{"formula": "intermetallic Zr₅AlPb₂", "sg": "C2/c, #15", "case": "Sn on the Al site (Sn_Al), site fraction 1/4", "xc": "HSE06", "electronic DOS in a window of about ±0.4 eV centered on the Fermi energy [states/eV per atom]": 0.669}